First-principles data

1. amorphous SiO$_{2}$ with 4.1 OH per 100 Å² of surface, butanoic acid adsorbed, supercell area 1.45 nm², p$_{gas}$ = 10 Pa: transition-state theory on HSE06-D3(BJ)//r2SCAN+rVV10 (remark: not checked against measurements; one patch of a glass that a learned potential made; the slab has a lower form) log₁₀ of the equilibrium fractional surface coverage of the undissociated molecule at 250 °C, reactions excluded -2.0
2. amorphous Si$_{3}$N$_{4}$ film surface with NH$_{2}$ and NH site densities of 4.3 and 4.3 nm⁻², respectively, tris(acetylacetonato)ruthenium adsorbed, supercell area 2.33 nm², p$_{gas}$ = 10 Pa: transition-state theory on rev-vdW-DF2//r2SCAN+rVV10 (remark: not checked against measurements; one patch of a glass that a learned potential made; the slab has a lower form) log₁₀ of the equilibrium fractional surface coverage of the undissociated molecule at 250 °C, reactions excluded -7.8